DFT results

Crystal  Space group  Case  Method  Result
tetragonal Au3 Mn2  No. 139  +3% biaxial strain in the (001) plane  vdW-DF-cx  D(E) averaged from about 0.2 eV below to about 0.2 eV above E_F 0.444 states/eV per atom; spin polarization near the Fermi level -30.05 %; largest atomic spin magnetic moment 3.883 μB
trigonal S4 Se2 Sn1 Ta2  No. 156  +1.2% biaxial strain in the (0001) plane  rev-vdW-DF2  D(E) averaged from about 0.2 eV below to about 0.2 eV above E_F 0.785 states/eV per atom; E_strained − E_unstrained 2.777 meV per atom; mean in-plane stress (negative in compression) 1.669 GPa
cubic B1 Hf4 P3  No. 221  at 6 GPa  SCAN  D(E) averaged from about 0.2 eV below to about 0.2 eV above E_F 0.326 states/eV per atom
Sc2PtAl4Pb2  I4/mmm  -  LDA  D(E) averaged from about 0.2 eV below to about 0.2 eV above E_F 0.404 states/eV per atom
CrIr3  Pm-3m  -  LDA  D(E) averaged from about 0.2 eV below to about 0.2 eV above E_F 0.733 states/eV per atom; Fermi velocity averaged over the Fermi surface 5.649 10⁵ m/s; spin polarization near the Fermi level 34.25 %; largest atomic spin magnetic moment 1.326 μB
orthorhombic Mg1 O1 Sc3  No. 63  -  vdW-DF3-opt2  D(E) averaged from about 0.2 eV below to about 0.2 eV above E_F 0.807 states/eV per atom
orthorhombic Cu3 Ir1 Ta4  No. 47  +2.25% uniaxial strain along [010]  PBEsol  D(E) averaged from about 0.2 eV below to about 0.2 eV above E_F 0.725 states/eV per atom; E_strained − E_unstrained 2.372 meV per atom; uniaxial tensile stress (negative in compression) 2.526 GPa
rhombohedral Ag1 Ba1 Ga1 Mg1  No. 160  +1.2% uniaxial strain along [0001]  LDA  D(E) averaged from about 0.2 eV below to about 0.2 eV above E_F 0.640 states/eV per atom; Fermi velocity averaged over the Fermi surface 3.670 10⁵ m/s
Mn2Co4AlGe  P4/mmm  -  r2SCAN+rVV10  D(E) averaged from about 0.2 eV below to about 0.2 eV above E_F 0.435 states/eV per atom; spin polarization near the Fermi level 62.44 %; largest atomic spin magnetic moment 3.097 μB
rhombohedral Mn2 Mo1 N1  No. 160  -  PBEsol  D(E) averaged from about 0.2 eV below to about 0.2 eV above E_F 1.031 states/eV per atom; Fermi velocity averaged over the Fermi surface 2.574 10⁵ m/s; spin polarization near the Fermi level -7.67 %; largest atomic spin magnetic moment 1.010 μB; ΔE relative to P-6m2 39.96 meV per atom
cubic In4 Pd1 Pt3  No. 229  +1.5% uniaxial strain along [110]  r2SCAN+SOC  D(E) averaged from about 0.2 eV below to about 0.2 eV above E_F 0.327 states/eV per atom
rhombohedral Ga4 Ni1 Ru2 Y1  No. 166  -  r2SCAN+rVV10  D(E) averaged from about 0.2 eV below to about 0.2 eV above E_F 0.491 states/eV per atom